* hydroxylated (-111) face of monoclinic-phase HfO2 bearing 2.3 terminal and 2.3 bridging OH groups per square nanometer, S atom (in F3S; bonded to 3 F, and to O of the surface) of reacted SF4 (split into F3S (on O) and F (on Hf)), areal coverage of 0.76 per square nanometer: HSE06 ΔSCF on r2SCAN+rVV10 geometries (remark: not checked against measurements; other products may be lower; less sure, as electrons probably drifted into a level that the hole pulls down) core-level S 2p3/2 binding-energy shift (relative to S bonded to 4 F in gaseous SF4) -3.03 eV
* hydroxylated alpha-Al2O3 (0001) carrying 15.3 × 10¹⁴ bridging OH/cm², band of the Al-O stretch of OH bonded to two Al (5 modes per cell) at the reacting site before the step O-H* + O-HfCl3* → (O)2HfCl2* + HCl (earlier: HfCl4 binds at O-H and loses Cl as HCl), in-plane cell area of 1.4 nm²: r2SCAN+rVV10 (remark: less sure, as it couples to atoms that were held) share of the named motion in the band 73 %